Q: What does DD-PBE0 on HSE06 geometries give for the vacancy-Zn pair (V$_{N}$–Zn$_{Al}$) in wurtzite AlN (P6$_3$mc) (charge -1, spin 1/2, about Cs symmetry, nucleus: Al with 3 N at 1.90 to 1.94 Å, 3.11 Å from the atom with the most spin, mean of 2 alike) (remark: the isotropic part lacks core polarization)?
A: The a$_{iso}$(²⁷Al) is 145 MHz and the b(²⁷Al) = (A$_∥$ − A$_{iso}$)/2 is 15.3 MHz.

Task: estimate the r2SCAN on HSE06 geometries result for C on Al's site next to Zn on Al's site in α-Al2O3 (R-3c) (charge +3, spin 3/2, about C3 symmetry, nucleus: Al with 6 O at 1.81 to 1.98 Å, 1.94 Å from the atom with the most spin, mean of 3 alike) (remark: a state with opposed spins is lower; the ground state is unsure; the isotropic part lacks core polarization).
Answer: a$_{iso}$(²⁷Al) -5.69 MHz and b(²⁷Al) = (A$_∥$ − A$_{iso}$)/2 0.43 MHz